First-principles data

Compound & System & Method & Remark & WF of the uncoated surface [eV] \\
\hline
clean Al(111) & ordered monolayer of the thiol C6H5F9S (R-SH → RS* + ½ H2, R = 1H,1H,2H,2H-perfluorohexyl), 2.9 molecules per nm², 1 per cell & BEEF-vdW on rev-vdW-DF2 geometries & not checked against measurements & 4.26 \\
unfunctionalized NiAl(110) & ordered monolayer of the phosphonic acid C18H39O3P (R-PO(OH)2 → RPO3* + H2, R = octadecyl), 3.46 molecules per nm², 2 per cell & r2SCAN+rVV10 on rev-vdW-DF2 geometries & not checked against measurements & 4.88 \\
bare RuO2(110) & ordered monolayer of the phosphonic acid C6H7O3P (R-PO(OH)2 → RPO3H* + H*, R = phenyl, H* on a surface anion), 2.55 molecules per nm², 1 per cell & BEEF-vdW on rev-vdW-DF2 geometries & not checked against measurements; r2SCAN+rVV10's magnetism here may be an artefact & 5.78 \\
bare θ-TaN(0001), ending in Ta & ordered monolayer of the phosphonic acid C4H11O3P (R-PO(OH)2 → RPO3H* + ½ H2, R = butyl), 3.36 molecules per nm², 1 per cell & optB88-vdW on rev-vdW-DF2 geometries & not checked against measurements; noisy by about 0.05 eV & 5.26 \\
clean Pt(111) & ordered monolayer of the carboxylic acid C7H6O2 (R-COOH → RCOO* + ½ H2, R = phenyl), 4.28 molecules per nm², 2 per cell & optB88-vdW on rev-vdW-DF2 geometries & not checked against measurements; noisy by about 0.05 eV & 5.99 \\
unfunctionalized RuAl(110) & ordered monolayer of the phosphonic acid C11H25O3P (R-PO(OH)2 → RPO3H* + ½ H2, R = undecyl), 3.19 molecules per nm², 2 per cell & optB88-vdW on rev-vdW-DF2 geometries & not checked against measurements; r2SCAN+rVV10's magnetism here may be an artefact; noisy by about 0.05 eV & 4.92 \\
bare Cu(110) & ordered monolayer of the amine C4H11N (R-NH2 → RNH2*, R = butyl), 5.58 molecules per nm², 1 per cell & rev-vdW-DF2 & not checked against measurements & 4.73 \\
clean Ag(111) & ordered monolayer of the thiol C11H22S (R-SH → RS* + ½ H2, R = undec-10-enyl), 5.56 molecules per nm², 2 per cell & rev-vdW-DF2 & not checked against measurements & 4.77 \\
bare Ir(111) & ordered monolayer of the phosphonic acid C12H11O3P (R-PO(OH)2 → RPO3H* + ½ H2, R = biphenyl-4-yl), 5.24 molecules per nm², 2 per cell & optB88-vdW on rev-vdW-DF2 geometries & not checked against measurements; noisy by about 0.05 eV & 5.77 \\
bare Re(0001) & ordered monolayer of the amine C6H7N (R-NH2 → RNH2*, R = phenyl), 4.36 molecules per nm², 2 per cell & optB88-vdW on rev-vdW-DF2 geometries & not checked against measurements; noisy by about 0.05 eV & 5.26 \\
clean Ti(0001) & ordered monolayer of the amine C10H6F17N (R-NH2 → RNH2*, R = 1H,1H,2H,2H-perfluorodecyl), 2.25 molecules per nm², 1 per cell & BEEF-vdW on rev-vdW-DF2 geometries & not checked against measurements; r2SCAN+rVV10's magnetism here may be an artefact & 4.53 \\
clean Au(111) & ordered monolayer of the carboxylic acid C7HF5O2 (R-COOH → RCOO* + ½ H2, R = pentafluorophenyl), 2.75 molecules per nm², 1 per cell & optB88-vdW on rev-vdW-DF2 geometries & not checked against measurements; noisy by about 0.05 eV; without the herringbone reconstruction & 5.49 \\
unfunctionalized ZrN(100) & ordered monolayer of the carboxylic acid C9H18O2 (R-COOH → RCOO* + ½ H2, R = octyl), 4.77 molecules per nm², 1 per cell & optB88-vdW on rev-vdW-DF2 geometries & not checked against measurements; noisy by about 0.05 eV & 2.71 \\
clean Rh(111) & ordered monolayer of C6H6O (R-OH → RO* + ½ H2, R = phenyl), 4.6 molecules per nm², 2 per cell & optB88-vdW on rev-vdW-DF2 geometries & not checked against measurements; noisy by about 0.05 eV & 5.47 \\
clean Ta(110) & ordered monolayer of the amine C6H7N (R-NH2 → RNH2*, R = phenyl), 3.72 molecules per nm², 2 per cell & optB88-vdW on rev-vdW-DF2 geometries & not checked against measurements; noisy by about 0.05 eV & 5.00 \\